crystal	symmetry	case	theory	remark	result	measured
HgInCl	I4/mmm	Zn substituting for Hg, 10% Zn	rVV10	doubtful: the k-mesh, or the interpolation on it, may be too coarse	DOS within ~0.4 eV of E_F 0.095 states/eV per atom	-
Pb7Se5Te2	C2/m	neutral vacancy on the lead sublattice (site 4 of 4), simulation box of 42 atoms	DFT (LDA)	-	computed largest E_g near the Fermi energy 0.436 eV; computed occupied-unoccupied gap 0.000 eV	-
gamma-germanium nitride	-	-	DFT-r2SCAN	-	arithmetic mean of the Voigt and Reuss shear moduli 180.1 GPa; isotropic Young's modulus in the Voigt–Reuss–Hill (VRH) scheme 435.2 GPa; second-order elastic constant C11 404.6 GPa; second-order elastic constant C12 171.2 GPa; second-order elastic constant C44 240.8 GPa; Poisson's ratio ν_H in the Hill approximation 0.209	shear modulus 141 GPa (γ, spinel, nanoindentation)
Ga2NP	-	film with its surfaces parallel to the (110) planes, ~9 Å thick, indexed on the ordered crystal's axes	r²SCAN-L	-	computed minimum direct band gap 1.685 eV	-
TaPd3	P63/mmc	(10-11) surface, 13.2 Å film	GAM	-	work function Φ 4.05 eV	-
Hf2Pt9Sb	P4/mmm	vanadium atom occupying a hafnium lattice site, site fraction 1/4	DFT-HSE06	-	DOS within ~0.4 eV of E_F 0.245 states/eV per atom; DOS spin polarization near E_F 7.22 %; total magnetic moment per cell 2.048 μ_B; largest single-site spin moment (m_max) 1.971 μ_B	-
TiTa3Co7Cu	P3m1	nickel atom occupying a cobalt lattice site (next to 6 Co), site fraction 1/21	DFT-PBEsol	-	substitution energy E_sub 0.06 eV	-
MnFe2Co(11-20)	P-6m2	4.9 Å slab	DFT-PBEsol	-	mean distance to the closest neighbouring atom 2.318 Å; distance between the top and bottom atomic planes of the slab 4.479 Å; shortest interatomic distance d_min 2.279 Å	-